## zirconium tantalum silicide ZrTa2Si2 in No. 127
DFT-PBEsol results
density of states within about 0.2 eV of the Fermi energy: 0.246 states/eV per atom
G_Hill: 123.5 GPa
Hill-averaged Young's modulus: 305.6 GPa
elastic constant C11: 377.0 GPa
elastic constant C12: 87.84 GPa
elastic constant C13: 127.4 GPa

## niobium vanadium carbide NbVC in No. 12, (010)-oriented surface, 6.0 Å thin film
DFT (r2SCAN) results
density of states within about 0.2 eV of the Fermi energy: 0.707 states/eV per atom

## ytterbium nickel phosphide YbNi4P2 in No. 136, (001)-oriented surface, 3.5 Å thin film
DFT-PBEsol results
density of states within about 0.2 eV of the Fermi energy: 1.654 states/eV per atom

## intermetallic La2Pt6Zn (0001) surface in No. 164, 12.1 Å thin film
BEEF-vdW results
density of states within about 0.2 eV of the Fermi energy: 0.256 states/eV per atom

## intermetallic MnIr5, slab cut parallel to the (010) plane, around 11 angstroms thick, outermost iridium swapped out for cobalt
DFT-PBEsol results
density of states within about 0.2 eV of the Fermi energy: 1.540 states/eV per atom
spin polarisation near the Fermi level: -15.13 %
maximum atom-resolved spin moment: 2.010 μB

## CaCoSb2 in P4/nmm
r2SCAN+rVV10 results
density of states within about 0.2 eV of the Fermi energy: 0.475 states/eV per atom
spin polarisation near the Fermi level: 1.31 %
maximum atom-resolved spin moment: 1.035 μB

## Gd2B3C2 (100) surface in No. 65, 8.5 Å thin film
hybrid DFT (HSE06) results
density of states within about 0.2 eV of the Fermi energy: 0.236 states/eV per atom
spin polarisation near the Fermi level: -1.73 %
maximum atom-resolved spin moment: 7.114 μB

## WRhPt in Imm2, (010) surface, 9.7 Å film
r2SCAN+SOC results
density of states within about 0.2 eV of the Fermi energy: 0.967 states/eV per atom

## Y3PtAl3Si2 in P-62m, (10-10) surface, 11.8 Å film
HSE12 results
remark: doubtful
density of states within about 0.2 eV of the Fermi energy: 0.187 states/eV per atom

## niobium cobalt silicide Nb2CoSi2 in No. 12
r2SCAN+rVV10 results
density of states within about 0.2 eV of the Fermi energy: 0.488 states/eV per atom

## intermetallic Ir8Rh, slab cut parallel to the (100) plane, ~8 Å thick ({110} of the parent cubic lattice), outermost Ir replaced by Co
vdW-DF-cx results
density of states within about 0.2 eV of the Fermi energy: 1.250 states/eV per atom
spin polarisation near the Fermi level: -12.01 %
maximum atom-resolved spin moment: 1.883 μB

## intermetallic Sc2PtSn in No. 123
DFT (r2SCAN) results
density of states within about 0.2 eV of the Fermi energy: 0.508 states/eV per atom
avg. Fermi velocity vF: 4.963 10⁵ m/s

## Ni2CuIn in I-4m2, (100) surface, 5.6 Å film
hybrid DFT (HSE06) results
density of states within about 0.2 eV of the Fermi energy: 0.443 states/eV per atom

## intermetallic FeIr2Pd (11-20) surface in No. 166, 4.0 Å thin film
vdW-DF results
density of states within about 0.2 eV of the Fermi energy: 1.145 states/eV per atom
spin polarisation near the Fermi level: 3.51 %
maximum atom-resolved spin moment: 2.793 μB

## intermetallic Pt5NiCu6 (001) surface in No. 71, 11.4 Å thin film
rMS-RPBEl results
density of states within about 0.2 eV of the Fermi energy: 0.810 states/eV per atom
spin polarisation near the Fermi level: -28.66 %
maximum atom-resolved spin moment: 0.719 μB

## magnesium hafnium carbide MgHf2C in No. 166
hybrid DFT (HSE06) results
density of states within about 0.2 eV of the Fermi energy: 0.358 states/eV per atom
avg. Fermi velocity vF: 4.526 10⁵ m/s